Simulation summary

formula & space group & case & theory & remark & result \\
\hline
bixbyite La$_{2}$O$_{3}$ & - & point defect W$_{i}$ & DD-RSH-CAM & - & shortest W–O separation, defect charge +6 1.90 angstrom; shortest W–O separation, defect charge +5 1.89 angstrom; shortest W–O separation, defect charge +4 2.02 angstrom; shortest W–O separation, defect charge +3 2.13 angstrom; shortest W–O separation, defect charge +2 2.16 angstrom; shortest W–O separation, defect charge +1 2.27 angstrom \\
hydroxylated wurtzite ZnO(0001), with 5.6 bridging OH per nm² & - & surface O atom (bonded to 2 H and Zn; donating an H bond to Cl, donating 2 H bonds to O; 0.6 Å above the adsorbate-free surface's top heavy atom) beside reacted Cl2 (split into Cl (on Zn) and Cl (on O and Zn)), coverage 0.92 per nm² & r2SCAN ΔSCF on r2SCAN+rVV10 geometries & its lab check passed, but had no case like this; the slab has an unscreened polarization field; the slab's own field lowers the top's lines by roughly 0.2 eV against the substrate's; other products may be lower & O 1s core-level binding energy (CLBE, from the surface's pre-adsorption vacuum level, aligned to one measured peak) 535.77 eV; O 1s CLS relative to the substrate component 2.49 eV; O 1s core-level shift excluding final-state screening, relative to the same line of the substrate 0.76 eV \\
H loss from adsorbed cyclopentadienyl to give cyclo[CCHCHCHCH]* and H* on Pt(111) & - & - & harmonic transition-state theory on rev-vdW-DF2 & this method missed its lab check on barriers & log10(k$_{f}$/s⁻¹) at 200 °C 0.6; log10(k$_{f}$/s⁻¹) at 300 °C 2.9; log10(k$_{f}$/s⁻¹) at 400 °C 4.5; log10 of the reverse rate constant in s⁻¹ at 300 °C, per site at unit coverages 8.1 \\
pristine Si(100) in the p(2×2) buckled-dimer reconstruction after an uptake of 5.1 F atoms nm⁻² & - & recoil ejection of SiF from the surface, 8.243 eV of recoil energy imparted along the outward normal to the entire SiF moiety, attached via 3 Si–Si bonds with its Si lying 1.51 Å beneath the topmost atom, 1.18 nm² simulation cell, 0 K, single run & r2SCAN molecular dynamics & - & increase in potential energy at t = 9.11 fs 0.98 eV; increase in potential energy at t = 19.12 fs 2.89 eV; increase in potential energy at t = 31.21 fs 4.45 eV; increase in potential energy at t = 46.28 fs 5.14 eV; increase in potential energy at t = 62.44 fs 5.47 eV; increase in potential energy at t = 83.3 fs 5.95 eV \\
reaction Mo((CH3)3CN)2(N(CH3)2)2* → Mo((CH3)3CN)2(N(CH3)2)* + N(CH3)2* on Si-terminated Mo5Si3(110) & - & - & RPBE//rev-vdW-DF2 & the barrier may be far too high, as the top wasn't joined to the reactant; no saddle, as the path falls straight to the products; the reactant is unbound in this method, so this means little & maximum energy along the proposed reaction path, relative to the adsorbed reactant 0.77 eV \\
a-InGaZnO (In:Ga:Zn = 10:1:1) & - & O atom (bonded to 4 In; 3.06 Å from the defect) at an O vacancy (charge 0; the missing O was bonded to 3 In and 1 Ga; nearest metals Ga at 1.7 Å, In at 1.9 Å, In at 2.4 Å, In at 2.9 Å and In at 3.5 Å) & DFT-r2SCAN & not checked against measurements; a learned potential made the glass; with the core hole its sign may differ & initial-state O 1s core-level binding energy shift relative to the O average in the defect-free film -0.16 eV; ΔE$_{B}$(O 1s, initial state) with respect to the same site in the defect-free cell 0.04 eV \\
TiN(100) surface carrying 16.8 adsorbed sulfur atoms per nm², with no adsorbates beforehand & - & 0.71 nm^2 surface supercell & r2SCAN+rVV10 & a rebuilt layer, which a real surface needn't reach; the slab may be too thin & pre-modification mean Bader charge, lifted surface Ti bonded to 3 added S 1.84 e; Bader charge after modification (mean), lifted surface Ti bonded to 3 added S 1.85 e; ⟨d(Ti–N)⟩ before modification (unbroken back bonds, lifted surface Ti bound to 3 added S) 2.118 angstrom; Ti–N bond length following modification, averaged over the intact back bonds of raised surface Ti bonded to 3 added S 1.976 angstrom \\
gas-phase formation of Cu(SiCl$_{3}$) and SiCl$_{3}$I from CuI and Si$_{2}$Cl$_{6}$ by silylation & - & - & transition-state theory with Eckart tunneling on PW6B95-D3(BJ)//ωB97X-D3(BJ) & not checked against measurements & log10 k$_{HPL}$ at 100 °C (k in cm³/molecule/s) -16.0; log10 k$_{HPL}$ at 200 °C (k in cm³/molecule/s) -15.7; log10 k$_{HPL}$ at 300 °C (k in cm³/molecule/s) -15.5; log10 k$_{HPL}$ at 400 °C (k in cm³/molecule/s) -15.3 \\
the product complex of the gas-phase ligand exchange Nb((CH3)3CN)(N(CH3)2)3 + SiH(CH3)3 → NbH((CH3)3CN)(N(CH3)2)2 + Si(CH3)3(N(CH3)2) & - & singlet & PBE0-D3(BJ)//ωB97X-D3(BJ) & not checked against measurements & enthalpy relative to the separated reactants at 298 K 2.2 kJ/mol \\
hydroxylated α-Al2O3(1-102), with 4.1 terminal OH and 4.1 bridging OH per nm², after replacing 5.8 OH per nm² by Br & - & 1.22 nm^2 surface supercell & r2SCAN+rVV10 & a rebuilt layer, which a real surface needn't reach; the starting surface has a lower form & VBM of the upper half of the slab vs. vacuum -7.31 eV; E$_{CBM}$ − E$_{vac}$ for the slab's top half -2.78 eV \\
Cl_O defect in a-In-Zn-O (In/Zn = 1/5) & - & - & DD-PBE0 & a learned potential made the glass; not checked against measurements; some sites trap no further electrons; some of its traps are shallow in r2SCAN, and may ionise in a larger cell & standard deviation of the (+1/-1) charge transition level over sites 0.50 eV \\
Mo$_{3}$Si & Pm-3n & point defect Nb$_{Mo}$ & RPBE on r2SCAN geometries & not checked against measurements & solution energy of Nb relative to bulk Nb and bulk Mo -0.33 eV \\